According to r2SCAN meta-GGA, Ti4AgC3 (space group P63/mmc) has a surface energy of the easiest face's energetically favored termination at the upper limit of the C chemical potential of 0.75 J/m^2 and a work function of the most stable termination of the lowest-energy surface in the C-rich limit of 3.34 eV.